Computed values

At the PBE+D3(BJ) level, W3MoSe8 [P-6m2, No. 187] (-3% biaxial strain parallel to (0001)) shows a lattice constant a of 3.182 Å, a lattice constant c of 25.86 Å, a density of 9.370 g/cm³, a mean distance to the nearest neighbour of 2.518 Å, a shortest distance from Mo to its first shell of neighbours of 2.511 Å and a longest distance from Mo to its first shell of neighbours of 2.511 Å.

According to PBE, Zn5Ge [R32, No. 155] (+0.75% biaxial strain parallel to (0001)) has a lattice constant a of 4.526 Å, a lattice constant c of 17.28 Å, a density of 6.493 g/cm³, a mean distance to the nearest neighbour of 2.636 Å, a shortest distance from Ge to its first shell of neighbours of 2.680 Å and a longest distance from Ge to its first shell of neighbours of 2.680 Å.